Computed values

Ca4Rb2KCsAs4 (I4mm, tetragonal) was studied in HSE06 hybrid DFT, where its density equals 3.137 g/cm³, its average nearest-neighbor distance ⟨dNN⟩ equals 3.148 Å, its a equals 7.298 Å, its length of lattice vector c equals 15.96 Å, its Cs–neighbour distance averaged over the 14 closest atoms equals 4.030 Å and its K–neighbour distance averaged over the 14 closest atoms equals 4.002 Å.
Within r2SCAN meta-GGA, a neutral Zn vacancy (site 3 of 3) in Sr4Zn3Ga (Pmm2) (32-atom cell) is found to have a max. displacement of host atoms of 0.144 Å.
Within DFT-LDA, the (100) surface of Sn2GeSi2 (C2/m) (10.4 Å film, hydrogen-capped) is found to have an electron affinity χ of 3.92 eV.
Ge substituting for Ga in TiPt2Ga (Pmmn) (1 in 8) was studied in mBEEF, where its density of electronic states g(E) within roughly 0.4 eV on either side of the Fermi level equals 0.515 states/eV per atom.
Within r2SCAN meta-GGA, the (001) SnRh8 surface (I4/mmm, tetragonal) (slab thickness = 5.8 Å) is found to have a work function φ of 4.91 eV.
Within HSEsol, neutral O at an interstitial site in PtRhYSi2 (I-4m2, tetragonal) (periodic cell with 25 atoms) is found to have a density of electronic states g(E) within roughly 0.4 eV on either side of the Fermi level of 0.373 states/eV per atom.
the (100) Al2GaPAs2 surface (Immm, orthorhombic) (slab thickness = 3.6 Å) was studied in r2SCAN meta-GGA, where its theoretical Eg equals 0.47 eV.
Within TPSSh, P on the O site (next to 1 Mg and 2 Mo) in wolframite-type magnesium molybdate (P2/c, monoclinic) (6.25% P substitution) is found to have a theoretical HOMO-LUMO gap of 1.142 eV, a total magnetization of the cell of 1 Bohr magnetons and a maximum atom-resolved spin moment of 0.759 Bohr magnetons.